Calculated properties

## net reaction MoCl4(g) + 3SiH3CH3(g) = MoSi2(s) + SiCl4(g) + 3H2(g) + 3CH4(g)
ωB97M-V with measured sublimation enthalpies and rev-vdW-DF2's formation energy of the solid results
remark: this method missed its lab check
ΔH_298K for the reaction: -6.04 eV

## reaction Ru(dmpd)2(g) + 7/6 O2(g) → Ru(s) + 11/6 Hdmpd(g) + 7/6 CO2(g), Hdmpd: 2,4-dimethyl-1,3-pentadiene, dmpd: 2,4-dimethylpentadienyl
CCSD(T) with measured sublimation enthalpies results
ΔH_298K for the reaction: -5.69 eV